Ta9Ir in C2/m, -1% uniaxial strain along [010] by r²SCAN => volume per atom 18 A^3/atom
TbYIn2Al4 in P4/mmm by r²SCAN => volume per atom 21 A^3/atom
VCdBr4 in C2/m, spins parallel by rVV10 => volume per atom 28 A^3/atom
Al5 Au1 Mo1 Nb1 in Pmm2 by PET-OMAD-S (machine-learned potential) => volume per atom 15 A^3/atom